Simulation summary

- Ta4NbRu5 (#123): DFT-r2SCAN mean Bader basin volume (Ta) 13.2 Å³, mean Bader basin volume (Nb) 14.8 Å³, mean Bader basin volume (Ru) 18.1 Å³
- Y2W2Ge2C (#12): DFT-r2SCAN mean Bader basin volume (Y) 15.1 Å³, mean Bader basin volume (W) 18.5 Å³, mean Bader basin volume (Ge) 22.4 Å³, mean Bader basin volume (C) 14.7 Å³
- Ag2S (#129): r²SCAN+rVV10 mean Bader basin volume (Ag) 21.1 Å³, mean Bader basin volume (S) 22.4 Å³
- Sr2LaPt4Sn3 (#115): DFT-r2SCAN mean Bader basin volume (Sr) 20.1 Å³, mean Bader basin volume (La) 22.3 Å³, mean Bader basin volume (Pt) 29.1 Å³, mean Bader basin volume (Sn) 23.1 Å³
- Zr5Pb3S (#193): DFT-r2SCAN mean Bader basin volume (Zr) 16.9 Å³, mean Bader basin volume (Pb) 30.5 Å³, mean Bader basin volume (S) 20.1 Å³
- Sr2MgPt4Al3 (#115): DFT-r2SCAN mean Bader basin volume (Sr) 18.0 Å³, mean Bader basin volume (Mg) 6.3 Å³, mean Bader basin volume (Pt) 33.6 Å³, mean Bader basin volume (Al) 8.2 Å³
- C18H18N8Pd (#2): r²SCAN+rVV10 mean Bader basin volume (Pd) 18.8 Å³, mean Bader basin volume (C) 9.2 Å³, mean Bader basin volume (N) 13.5 Å³, mean Bader basin volume (H) 6.4 Å³
- Ba3BiSc2O9 (P-3m1): DFT-r2SCAN mean Bader basin volume (Ba) 22.6 Å³, mean Bader basin volume (Bi) 11.8 Å³, mean Bader basin volume (Sc) 8.2 Å³, mean Bader basin volume (O) 13.9 Å³
- NiCuZn2 (#123): DFT-r2SCAN mean Bader basin volume (Ni) 12.4 Å³, mean Bader basin volume (Cu) 12.1 Å³, mean Bader basin volume (Zn) 11.7 Å³
- Ti2Te (#139): DFT-r2SCAN mean Bader basin volume (Ti) 14.0 Å³, mean Bader basin volume (Te) 26.7 Å³
- AlWO4 (#65): r²SCAN+U mean Bader basin volume (Al) 3.3 Å³, mean Bader basin volume (W) 9.4 Å³, mean Bader basin volume (O) 11.9 Å³
- Th2Zn17 (#166): DFT-r2SCAN mean Bader basin volume (Th) 23.6 Å³, mean Bader basin volume (Zn) 15.0 Å³
- Sr3Pd6Ga2 (#229): DFT-r2SCAN mean Bader basin volume (Sr) 20.0 Å³, mean Bader basin volume (Pd) 21.5 Å³, mean Bader basin volume (Ga) 18.3 Å³
- Sr2CePtO6 (C2/m): DFT-r2SCAN mean Bader basin volume (Sr) 16.9 Å³, mean Bader basin volume (Ce) 15.0 Å³, mean Bader basin volume (Pt) 12.2 Å³, mean Bader basin volume (O) 13.4 Å³
- HfZr2RhAu2Al3 (#38): DFT-r2SCAN mean Bader basin volume (Hf) 14.4 Å³, mean Bader basin volume (Zr) 14.4 Å³, mean Bader basin volume (Rh) 31.0 Å³, mean Bader basin volume (Au) 30.2 Å³, mean Bader basin volume (Al) 8.9 Å³
- MgB2C2 (Cmce): DFT-r2SCAN mean Bader basin volume (Mg) 5.3 Å³, mean Bader basin volume (B) 3.5 Å³, mean Bader basin volume (C) 17.7 Å³
- La3CoAg2 (#65): DFT-r2SCAN mean Bader basin volume (La) 26.2 Å³, mean Bader basin volume (Co) 23.1 Å³, mean Bader basin volume (Ag) 29.0 Å³
- LaScPt (P4/nmm): DFT-r2SCAN mean Bader basin volume (La) 26.4 Å³, mean Bader basin volume (Sc) 11.8 Å³, mean Bader basin volume (Pt) 36.6 Å³
- Ta2PdPt (#65): DFT-r2SCAN mean Bader basin volume (Ta) 14.0 Å³, mean Bader basin volume (Pd) 16.9 Å³, mean Bader basin volume (Pt) 19.4 Å³
- Mg2Rh3Ge (Cmmm): DFT-r2SCAN mean Bader basin volume (Mg) 5.0 Å³, mean Bader basin volume (Rh) 20.8 Å³, mean Bader basin volume (Ge) 12.9 Å³
- Ti2Cu3Ga3 (Pmmm): DFT-r2SCAN mean Bader basin volume (Ti) 10.4 Å³, mean Bader basin volume (Cu) 14.3 Å³, mean Bader basin volume (Ga) 16.1 Å³
- FeIr (#221): DFT-r2SCAN mean Bader basin volume (Fe) 9.2 Å³, mean Bader basin volume (Ir) 17.6 Å³
- MgCuP (#62): DFT-r2SCAN mean Bader basin volume (Mg) 5.7 Å³, mean Bader basin volume (Cu) 13.4 Å³, mean Bader basin volume (P) 24.9 Å³
- WRu2P (#123): DFT-r2SCAN mean Bader basin volume (W) 14.7 Å³, mean Bader basin volume (Ru) 13.9 Å³, mean Bader basin volume (P) 11.0 Å³